## O4 Si1 Zn2 in I-42d, tetragonal
AM05 results
remark: doubtful: it includes the strain energy of another functional's geometry
energy relative to the Pbam structure: -132.2 meV/atom

## cubic perovskite PbZrO3
LDA results
remark: doubtful: it includes the strain energy of another functional's geometry
energy relative to the Pbam structure: 61.07 meV/atom